LAK with a full core hole on r2SCAN geometries predicts that an O atom (neighbours Ga at 1.81 Å (which has 4 O), Zn at 1.86 Å (3 O), Zn at 2.03 Å (4 O); 3.14 Å from the defect) at an O vacancy (charge 0; the missing O was bonded to 1 In, 1 Ga and 1 Zn; nearest metals In at 1.6 Å, Ga at 1.7 Å, Zn at 2.2 Å, Zn at 3.0 Å and Ga at 3.6 Å) in InGaZnO4 in the amorphous state (broadening of 1 eV, energy axis shifted so the ZnO peak matches experiment) (remark: not checked against measurements; a learned potential made the glass) has an oxygen K-edge photoabsorption cross section at peak 1 of 2 of 1.02 Mb and an O K-edge XAS peak cross-section (peak 2 of 2) of 0.44 Mb. LAK with a full core hole on r2SCAN geometries gives an O atom (neighbours Ga at 1.87 Å (which has 4 O), In at 2.17 Å (5 O), In at 2.21 Å (6 O); 2.96 Å from the defect) at an O vacancy (charge 0; the missing O was bonded to 1 In, 1 Ga and 2 Zn; nearest metals Ga at 1.7 Å, Zn at 1.8 Å, Zn at 1.9 Å, In at 2.6 Å and Ga at 3.3 Å) in amorphous indium gallium zinc oxide with an atomic ratio of In:Ga:Zn = 3:1:2 (broadening of 1 eV, energy axis shifted so the ZnO peak matches experiment) (remark: not checked against measurements; a learned potential made the glass) an oxygen K-edge photoabsorption cross section at peak 1 of 2 of 0.88 Mb and an O K-edge XAS peak cross-section (peak 2 of 2) of 0.87 Mb. r2SCAN with a full core hole predicts that an O atom (neighbours Zn at 1.90 Å (which has 4 O), Zn at 1.90 Å (4 O), In at 2.10 Å (5 O)) in amorphous indium gallium zinc oxide with an atomic ratio of In:Ga:Zn = 1:1:4 (sample 1, generated by quenching, no defect introduced, smeared by 1 eV, energy axis anchored to the peak position measured for ZnO) (remark: not checked against measurements; a learned potential made the glass) has an oxygen K-edge photoabsorption cross section at peak 1 of 4 of 0.92 Mb, an O K-edge XAS peak cross-section (peak 2 of 4) of 0.78 Mb, a σ_peak (O K-edge XAS, peak 3 of 4) of 0.65 Mb and an O K-edge absorption cross section at the 4th of 4 peaks of 0.46 Mb.